Simulation summary

The (104) surface plane of CoCu₃Al₄ in P4/mmm was studied in DFT (r2SCAN), where its adsorption energy of whole NH3 in r2SCAN equals -0.71 eV.